| formula | symmetry | functional | Fermi-level density of states [per eV per atom] |
|---|---|---|---|
| Ca-Ni-Sn compound Ca3Ni2Sn3 | C2/m | r2SCAN meta-GGA | 0.56 |
| ScTa3C4 | Cmmm | r2SCAN meta-GGA | 0.26 |